At the LDA level, Pt2CoFe3 in P2/m, #10 shows a net magnetic moment of 1.8 μB/atom.
According to BEEF-vdW, Pt5PdFe3Mn in Pmm2, #25 (remark: not the ground state) has a net magnetic moment of 1.5 μB/atom.
According to LDA+U, GaCuDy2 in P4/mmm, #123 (remark: not the ground state) has a net magnetic moment of 2.6 μB/atom.
According to r2SCAN, AuNi2Fe in R-3m, #166 (ε_biax = -1.5% in the (0001) plane) has a net magnetic moment of 1.1 μB/atom.
At the GAM level, RuK2Cl6 in P-3m1, #164 shows a net magnetic moment of 0.2 μB/atom.
At the r2SCAN level, Ca2NiN2 in I4/mmm (+1.2% shear strain between [001] and [110]) shows a net magnetic moment of 0.0 μB/atom.
According to LDA, Al2Cu2Co in I4/mmm, #139 has a net magnetic moment of 0.3 μB/atom.
According to LDA, Cu2Au9Mn in P4/mmm, #123 has a net magnetic moment of 0.4 μB/atom.
According to PBEsol, NbV2CrN4 in R3m, #160 has a net magnetic moment of 0.2 μB/atom.
According to rSCAN, Mn3MoSe4 in P-43m, #215 (remark: doubtful) has a net magnetic moment of 1.4 μB/atom.
According to PBEsol, Al2Cr3B2 in Cmmm, #65 (ε_biax = -1% in the (001) plane) (remark: not the ground state) has a net magnetic moment of 0.4 μB/atom.
According to PBEsol+SOC, CrSrO2 in P4/mmm, #123 (lattice parameters set to SrCuO2 values) has a net magnetic moment of 0.7 μB/atom.